DFT results

We ran r2SCAN on orthorhombic ScGaAlN$_3$ [Imm2] (+0.75% uniaxial strain along [010]) (remark: without LO-TO splitting) and found that its top zone-centre optical mode is 656 cm^-1. When CsGeTeS2 [P1] is calculated with PBEsol, the formation energy per atom is -0.58 eV/atom.